Simulation summary

formula & system & method & remark & Si 2p core-level shift in the initial-state approximation, relative to the average for atoms inside the amorphous Si$_{3}$N$_{4}$ in the absence of the defect [eV] & Si 2p CLS, screening part (ref. mean line inside defect-free a-Si$_{3}$N$_{4}$) [eV] \\
\hline
Si$_{3}$N$_{4}$ on polar Al$_{0.25}$Ga$_{0.75}$N surfaces & Si atom (bonded to 2 N at 1.81 to 1.84 Å and 2 Si at 2.25 to 2.31 Å; 1.1 Å from the defect's centre; 3.7 Å into the amorphous Si3N4 from the interface at the N face (000-1) of Al0.25Ga0.75N) at an N vacancy (charge 0; spin moment 1 μB; 3.7 Å into the amorphous Si3N4 from the interface at the N face (000-1) of Al0.25Ga0.75N) in a stack & PBEsol ΔSCF on HSE06 geometries & atoms' shifts narrowly missed their lab check; one small model of the interface; the carrier is trapped on other atoms nearby; the frozen core made Si's shifts 12% too large in test molecules & -0.56 & -0.40 \\